Simulation summary

compound, symmetry, case, functional, remark, result
orthorhombic Ni₂Si, Pnma, substitutional Si on the Ni sublattice paired with a single Ni vacancy, r²SCAN, not checked against measurements, "migration volume along a 3.9 Å^3; Vineyard prefactor for migration along a 3.5 THz; imaginary mode frequency at the transition state (absolute value), hop along a 3.3 THz"
orthorhombic Al₂Ti, Cmmm, "substitutional Al on the Ti sublattice paired with a single Ti vacancy, in the setting with a < b", r²SCAN, not checked against measurements; uses lower magnetic states in which it wasn't relaxed, migration volume along c 4.4 Å^3; Vineyard attempt frequency along c 120 THz; magnitude of the imaginary frequency at the saddle point along c 3.1 THz
AuAl, P21/m, "interstitial Au, cell with β = 92°", r²SCAN, not checked against measurements, activation volume of migration along the b axis -2.2 Å^3; attempt frequency for hops along the b axis (Vineyard theory) 4.4 THz; magnitude of the imaginary frequency at the saddle point along b 0.1 THz
cubic RhSi, P2₁3, silicon vacancy defect (VSi), r²SCAN, not checked against measurements, volume of migration 3.7 Å^3; Vineyard prefactor 2.3 THz; magnitude of the imaginary frequency at the saddle point 2.1 THz
orthorhombic CaSi, Cmcm, Ca–Si vacancy pair, r²SCAN, not checked against measurements; uses lower magnetic states in which it wasn't relaxed, migration volume along c -4.8 Å^3; Vineyard attempt frequency along c 62 THz; magnitude of the imaginary frequency at the saddle point along c 5.1 THz